Simulation summary

1. ordered Zr0.5Hf0.5O2 (P-4m2, No. 115), uniaxial [110] strain of +3.6%, laterally clamped: PBE (remark: without LO-TO splitting) highest Γ-point phonon frequency 607 cm-1
2. GaTe (gallium telluride), two-dimensional structure, uniaxially strained in-plane by +6%, normal to a shortest lattice vector: HSE06@PBE (remark: doubtful: the step to a band edge, which was taken from another method's bands, may not hold here) IP 5.61 eV
3. YLuTa2O8 (P2, No. 3): PBEsol isotropic shear modulus μ (Hill approximation) 73.61 GPa, Young's modulus (Voigt–Reuss–Hill average) 190.3 GPa
4. BaSn3O6 (R3m): MACE-MPA-0 (machine-learned potential) lowest ω_opt(Γ) (< 0 if imaginary) -155.6 cm-1